{"compound": "Bi₃SbTe₆", "space_group": "No. 166", "system": "substitutional selenium impurity at the tellurium site, 3a site (0, 0, 0), most favorable growth conditions for the defect", "method": "r2SCAN+rVV10 with HSE06 band edges", "formation energy with Fermi level in mid gap [eV]": 0.11}
{"compound": "ZnInGaO4", "space_group": "R3m", "system": "Gd on Ga's site, in the growth that favours it most", "method": "r2SCAN with HSE06 band edges", "formation energy with Fermi level in mid gap [eV]": 1.43}
{"compound": "ilmenite-type magnesium metastannate", "system": "substitutional antimony impurity at the tin site, Δμ at the growth limit of lowest defect ΔHf", "method": "r2SCAN with HSE06 band edges", "remark": "further charges may be stable", "formation energy with Fermi level in mid gap [eV]": -0.80}
{"compound": "CaO₃Sr₂", "space_group": "No. 164", "system": "native calcium interstitial, Δμ at the growth limit of lowest defect ΔHf", "method": "r2SCAN with HSE06 band edges", "remark": "further charges may be stable", "formation energy with Fermi level in mid gap [eV]": 1.99}
{"compound": "Hf3SnO8", "space_group": "P2", "system": "F on O's site, site 2e at 0.28 0.21 0.82, in the growth that favours it most", "method": "r2SCAN with HSE06 band edges", "formation energy with Fermi level in mid gap [eV]": -0.19}
{"compound": "Ba₂NbO₆Tm", "space_group": "No. 225", "system": "substitutional lanthanum impurity at the barium site, Δμ at the growth limit of lowest defect ΔHf", "method": "r2SCAN with HSE06 band edges", "remark": "further charges may be stable", "formation energy with Fermi level in mid gap [eV]": -0.98}
{"compound": "luzonite Ga₀.₇₅Al₀.₂₅As", "system": "substitutional manganese impurity at the gallium site, Δμ at the growth limit of lowest defect ΔHf", "method": "r2SCAN with HSE06 band edges", "formation energy with Fermi level in mid gap [eV]": 0.59}
{"compound": "Sr2MgMoO6", "space_group": "I4/m", "system": "Nb on Mo's site, in the growth that favours it most", "method": "r2SCAN with HSE06 band edges", "formation energy with Fermi level in mid gap [eV]": 0.46}